First-principles data

Y₂HfNb intermetallic (#25) was studied in DFT-PBEsol, where its density of states N(E) averaged over approximately EF ± 0.2 eV equals 1.222 states/eV per atom and its average electron speed at the Fermi level equals 2.526 10⁵ m/s. Within DFT-PBEsol, CrFeAs2 (Pmc21) (remark: doubtful) is found to have a density of states N(E) averaged over approximately EF ± 0.2 eV of 0.576 states/eV per atom and a spin polarisation of the electronic states near the Fermi level of -37.67 %. Within DFT-PBE, RuCoSnAl intermetallic (#99) is found to have a density of states N(E) averaged over approximately EF ± 0.2 eV of 0.353 states/eV per atom, an average electron speed at the Fermi level of 4.396 10⁵ m/s, a spin polarisation of the electronic states near the Fermi level of 8.83 % and a largest atomic spin magnetic moment of 0.514 μ_B. NiCd4 (Im-3m) was studied in DFT-r2SCAN (remark: doubtful), where its density of states N(E) averaged over approximately EF ± 0.2 eV equals 0.320 states/eV per atom. Within PBEsol+SOC, NbRe₂ intermetallic (#164) is found to have a density of states N(E) averaged over approximately EF ± 0.2 eV of 0.834 states/eV per atom and an average electron speed at the Fermi level of 4.885 10⁵ m/s. TiC (titanium carbide) (#225) (in the TiN lattice) was studied in DFT-PBE, where its density of states N(E) averaged over approximately EF ± 0.2 eV equals 0.141 states/eV per atom. Within DFT-PBE, Mg₃Al intermetallic (#221) is found to have a density of states N(E) averaged over approximately EF ± 0.2 eV of 0.410 states/eV per atom, an average electron speed at the Fermi level of 10.09 10⁵ m/s, a Hill shear modulus of 23.39 GPa, a modulus of elasticity (Hill average) of 59.73 GPa, an elastic tensor component C11 of 70.89 GPa and an elastic tensor component C12 of 31.56 GPa. KLaNbRuO6 (F-43m) (-1.5% uniaxial strain along [111]) was studied in DFT-r2SCAN (remark: doubtful), where its density of states N(E) averaged over approximately EF ± 0.2 eV equals 0.266 states/eV per atom, its spin polarisation of the electronic states near the Fermi level equals -99.47 % and its largest atomic spin magnetic moment equals 0.807 μ_B. Within DFT (LDA), a nanosheet of LaTe₃ (lanthanum telluride) is found to have a density of states N(E) averaged over approximately EF ± 0.2 eV of 0.234 states/eV per atom. Within DFT-r2SCAN, TiPdCo₂Si₄ (titanium palladium cobalt silicide) (#6) (P = 8 GPa) is found to have a density of states N(E) averaged over approximately EF ± 0.2 eV of 0.504 states/eV per atom. Within DFT-PBE, YHf₂Nb intermetallic (#25) is found to have a density of states N(E) averaged over approximately EF ± 0.2 eV of 1.025 states/eV per atom and an average electron speed at the Fermi level of 2.647 10⁵ m/s. MnFePt₆ intermetallic (#123) was studied in DFT-r2SCAN, where its density of states N(E) averaged over approximately EF ± 0.2 eV equals 0.637 states/eV per atom, its spin polarisation of the electronic states near the Fermi level equals 8.65 % and its largest atomic spin magnetic moment equals 4.087 μ_B.